DFT results

| crystal | system | functional | remark | highest temperature of the ALD window, scanned from 50 to 400 °C [°C] |
|---|---|---|---|---|
| Ru(Me-amd)2(CO)2/O2 thermal ALD process for Ru on Ru(0001) | doses: 10 Pa for 2 s then 100 Pa for 10 s, with 5 s purges, Me-amd: N,N'-dimethylacetamidinate | a mean-field microkinetic model on rev-vdW-DF2 (worse than guessing on published processes) | this model missed its lab check; the model has no sink for the precursor's carbon, so any that stays limits growth; no sign that the precursor is stable; rests on which adsorbates are assumed to crowd each other; the precursor may go on decomposing, so the real window may end far lower; the film may be impure | 400 |
| thermal ALD of Rh on Rh(111) from Rh(C2H4)2(acac), then HCOOH | doses: 10 Pa for 2 s then 100 Pa for 10 s, with 5 s purges, acac: acetylacetonate | a mean-field microkinetic model on optB88-vdW//rev-vdW-DF2 (worse than guessing on published processes) | this model missed its lab check; the model has no sink for the precursor's carbon, so any that stays limits growth; no sign that the precursor is stable | 400 |
| thermal ALD of Ir on Ir(211) from Ir(MeCp)(cod), then N2H4 | doses: 10 Pa for 2 s then 100 Pa for 10 s, with 5 s purges, cod: 1,5-cyclooctadiene | a mean-field microkinetic model on RPBE//rev-vdW-DF2 (worse than guessing on published processes) | this model missed its lab check; every site acts as a step edge in the model; the precursor already loosens a ligand as it lands; the model has no sink for the precursor's carbon, so any that stays limits growth; no sign that the precursor is stable | 400 |